Computed values

BiSnY4Se2 [P2/m, No. 10] by r²SCAN+rVV10 -> G 41.7 GPa, tensile modulus 104 GPa, Poisson's ratio ν 0.24, theoretical density 6.42 g cm⁻³, B 67.5 GPa, elastic anisotropy (universal index) 0.95
NiLa2GeN [P2_1/m, No. 11] by r2SCAN meta-GGA -> EFG Vzz (Ni) -3.90 ×10²¹ V/m², quadrupole asymmetry parameter for nickel 0.62, absolute value of the nuclear quadrupole coupling constant of nickel 15.3 MHz, highest nuclear quadrupole resonance frequency of nickel 8.10 MHz, EFG Vzz (Ge) -6.17 ×10²¹ V/m², quadrupole asymmetry parameter for germanium 0.38
K2AtF [P4/nmm, No. 129] by HSE06 hybrid DFT -> computed band-gap energy 4.51 eV
CaZnSn [Pnma] by r2SCAN meta-GGA -> mean imaginary dielectric constant ε₂ due to interband transitions at wavelengths of 800 to 2500 nm 15
CrHgKCl6 [P-31c, No. 163] by r²SCAN+U+rVV10 -> electron occupation of the 3p subshell per potassium atom 6.0, barycentre of the filled part of the K 3p band referenced to the valence band edge Ev -11.42 eV, electron occupation of the 5d subshell per mercury atom 10, barycentre of the filled part of the Hg 5d band referenced to the valence band edge Ev -5.01 eV, electron occupation of the 3d subshell per chromium atom 4.4, barycentre of the filled part of the Cr 3d band referenced to the valence band edge Ev -2.01 eV
ordered Mg1.5Zn0.5Rh [Cmmm, No. 65] by r2SCAN meta-GGA -> electron occupation of the 4d subshell per rhodium atom 8.9, Rh 4d-band center vs. EF (occupied states) -2.21 eV, electron occupation of the 3d subshell per zinc atom 10, Zn 3d-band center vs. EF (occupied states) -7.72 eV
Ca2CsBr5 [Immm, No. 71] by r²SCAN+rVV10 -> ⟨q_Bader⟩(Cs) 0.85 e, ⟨q_Bader⟩(Ca) 1.58 e, ⟨q_Bader⟩(Br) -0.80 e
NbCs5O4F2 [Amm2, No. 38] by r²SCAN+rVV10 -> conduction-band density-of-states effective mass 0.58 mₑ, conduction band effective density of states Nc at 300 K 1.1e+19 cm^-3, energy separation to the next conduction band 0.88 eV, hole effective mass mp* 4.6 mₑ, valence band DOS mass 10 mₑ, 300 K effective density of valence-band states NV 8.4e+20 cm^-3
CuAuGa [P42/mmc] by r2SCAN meta-GGA -> Fermi-level density of states g(EF) in the presence of SOC 0.28 per eV per atom
Y4Rh3Ag [P4/mmm] by r2SCAN meta-GGA -> elastic constant C11 142 GPa, elastic constant C12 91.0 GPa, elastic constant C13 70.1 GPa, elastic constant C33 151 GPa, elastic constant C44 35.0 GPa, elastic constant C66 30.8 GPa
MgBaAs2 [I4/mmm, No. 139] by r²SCAN+rVV10 -> λ_dip (reflectance) 570 nm, dip reflectance 13 %
C24H26N4O4 [P-1, No. 2] by r²SCAN+rVV10 -> conduction-band density-of-states effective mass 12 mₑ, conduction band effective density of states Nc at 300 K 1e+21 cm^-3, energy separation to the next conduction band 0.66 eV, hole effective mass mp* 15 mₑ, valence band DOS mass 13 mₑ, 300 K effective density of valence-band states NV 1.1e+21 cm^-3
Pd4CaSi4 [P4_2/nmc, No. 137] by r2SCAN meta-GGA -> interband contribution to ε2 at 3 eV 11, interband contribution to ε2 at 5 eV 6.6
Tl3LiF6 [Fm-3m, No. 225] by r2SCAN meta-GGA -> electron occupation of the 6s subshell per thallium atom 1.4, barycentre of the filled part of the Tl 6s band referenced to the valence band edge Ev -2.22 eV, electron occupation of the 6p subshell per thallium atom 0.5, barycentre of the filled part of the Tl 6p band referenced to the valence band edge Ev -3.18 eV, electron occupation of the 2p subshell per fluorine atom 5.6, barycentre of the filled part of the F 2p band referenced to the valence band edge Ev -2.36 eV
AuSbF6 [P-1, No. 2] by r2SCAN meta-GGA -> B0 16 GPa
K3VO4·7H2O [P21] by r2SCAN meta-GGA -> energy above the ground-state hull 0.0 meV per atom, E_coh 3.89 eV atom⁻¹, theoretical density 1.95 g cm⁻³
YLaTl2S4 [P2/m, No. 10] by r²SCAN+rVV10 -> ⟨q_Bader⟩(Tl) 0.61 e, ⟨q_Bader⟩(La) 1.90 e, ⟨q_Bader⟩(Y) 2.02 e, ⟨q_Bader⟩(S) -1.28 e
ZrK2I4Cl2 [C2/m, No. 12] by r²SCAN+rVV10 shifted to the HSE06 gap -> n(0) 2.04, electronic part of the relative permittivity (εel) 4.16, optical constant n at 589 nm 2.18, long-wavelength birefringence 0.147, birefringence at 589 nm 0.238, threshold energy for direct absorption of 1 per micrometer 2.90 eV
AuBa [Pm-3m, No. 221] by r2SCAN meta-GGA -> ⟨q_Bader⟩(Ba) 1.23 e, ⟨q_Bader⟩(Au) -1.23 e
AgPd2Y8 [C2/m, No. 12] by r2SCAN meta-GGA -> magnetisation μ0M 0.019 T, spin polarisation at the Fermi level -7 %
ZnPt7Ca2P3 [I-4m2, No. 119] by r2SCAN meta-GGA -> density of states at the Fermi energy 0.29 per eV per atom
IrLa2Ge3 [P6/mmm, No. 191] by r2SCAN meta-GGA -> interband contribution to ε2 at 0.5 eV 31, interband contribution to ε2 at 0.75 eV 34, interband contribution to ε2 at 1 eV 20, interband contribution to ε2 at 1.25 eV 17, interband contribution to ε2 at 1.5 eV 25, interband contribution to ε2 at 2 eV 20
FeTc2F8 [P-1] by r²SCAN+U -> average Bader volume of Fe 9.8 Å³, average Bader volume of Tc 11.8 Å³, average Bader volume of F 14.3 Å³
Sr5B3O9F [Pnma, No. 62] by r2SCAN meta-GGA -> G 34.4 GPa, tensile modulus 89.1 GPa, Poisson's ratio ν 0.29, theoretical density 4.21 g cm⁻³, B 70.0 GPa, elastic anisotropy (universal index) 0.35